1. BaMnS₂O₈ [P321, trigonal]: r2SCAN-L largest local spin magnetic moment μ_spin 4.583 μ_B
2. Mg₄NiO₅ [C2/m, monoclinic]: PBEsol+SOC largest local spin magnetic moment μ_spin 1.520 μ_B, maximum magnitude of the site-projected orbital moment 0.132 μ_B
3. Ni₂SnO₄ [Fd3̄m, cubic]: r2SCAN0 largest local spin magnetic moment μ_spin 1.754 μ_B
4. ordered V₂Hf₀.₅Ti₀.₅O₅ [Amm2, orthorhombic], Va_O⁰ center (next to 1 Hf and 2 V), supercell of 48 atoms: DFT (PBEsol) largest local spin magnetic moment μ_spin 1.523 μ_B
5. RbCaBrI₂ [P2₁/m, monoclinic], Te_Br center, on 1 of 6 sublattice sites: HISS (remark: doubtful: the result may have an error that comes from the set-up or the analysis) largest local spin magnetic moment μ_spin 0.624 μ_B
6. KRbMnF₅ [Pmmm, orthorhombic]: rSCAN largest local spin magnetic moment μ_spin 3.680 μ_B
7. VOCl [Pmmn, orthorhombic], freestanding sheet, 2 monolayers: r2SCAN+rVV10 largest local spin magnetic moment μ_spin 1.862 μ_B
8. HMnCl3 [P-1]: HSE06 hybrid DFT (remark: not the ground state) largest local spin magnetic moment μ_spin 4.582 μ_B
9. TaFe4Al3 [P4/mmm], neutral Al vacancy (next to 5 Al, 8 Fe and 1 Ta), 32-atom cell: DFT (PBEsol) (remark: doubtful) largest local spin magnetic moment μ_spin 1.811 μ_B
10. RbSbS2 [P-1], As substituting for S (site 4 of 4), 1 in 16: DFT (PBEsol) (remark: doubtful: the result may have an error that comes from the set-up or the analysis) largest local spin magnetic moment μ_spin 0.313 μ_B
11. CuIn₄MnSe₈ [R3m, rhombohedral]: HSE12s largest local spin magnetic moment μ_spin 4.399 μ_B
12. Rb₄IrO₄ [C2/m, monoclinic], (010) surface, 12.9 Å thick film: HSE03 largest local spin magnetic moment μ_spin 1.407 μ_B
13. ordered Hf₀.₅Zr₀.₂₅Ti₀.₂₅Se₂ [P2/m, monoclinic], vanadium replacing Hf, on 1 of 6 sublattice sites: PBE0 largest local spin magnetic moment μ_spin 1.859 μ_B
14. CrMn₂AuN [P2, monoclinic]: HISS largest local spin magnetic moment μ_spin 3.735 μ_B
15. rutile GeO2 [P42/mnm], Mo substituting for Ge, 1 in 16: r2SCAN meta-GGA (remark: doubtful: differences from other cells or methods may come from unequal k-meshes, smearings or other settings) largest local spin magnetic moment μ_spin 1.217 μ_B
16. α-PbO2-type SnO2 [Pbcn], Re substituting for Sn, 1 in 8: HISS (remark: doubtful: differences from other cells or methods may come from unequal k-meshes, smearings or other settings) largest local spin magnetic moment μ_spin 1.851 μ_B
17. CsFeF4 [P4/nmm]: r2SCAN meta-GGA (remark: not the ground state) largest local spin magnetic moment μ_spin 4.297 μ_B
18. CuTiO₃ [P1̄, triclinic]: r2SCAN meta-GGA largest local spin magnetic moment μ_spin 0.662 μ_B
19. MnPbTeO₆ [P312, trigonal]: PBEsol+SOC (remark: not the ground state) largest local spin magnetic moment μ_spin 2.657 μ_B, maximum magnitude of the site-projected orbital moment 0.025 μ_B
20. BaCa₂As₂O₈ [R3̄, rhombohedral], Vac_As⁰ center, supercell of 26 atoms: r2SCAN meta-GGA (remark: doubtful: the cell, or its vacuum, may be too small for this result) largest local spin magnetic moment μ_spin 0.557 μ_B
21. YFeF₆ [Fm3̄m, cubic]: LDA+U largest local spin magnetic moment μ_spin 4.351 μ_B
22. NaFeH₃ [P6₃/mmc, hexagonal], (112̄0) surface, 5.0 Å thick film: HSE06 hybrid DFT (remark: doubtful: the cells may be in different spin or electronic states, so their differences needn't come from the stated change) largest local spin magnetic moment μ_spin 1.966 μ_B
23. Sr2Mn2SnO8 [C2/m]: HISS largest local spin magnetic moment μ_spin 2.800 μ_B
24. Fr₂ZnTe₂ [C2/c, monoclinic], Hᵢ⁰ center, supercell of 30 atoms: PBEsol+SOC (remark: doubtful: differences from other cells or methods may come from unequal k-meshes, smearings or other settings) largest local spin magnetic moment μ_spin 0.233 μ_B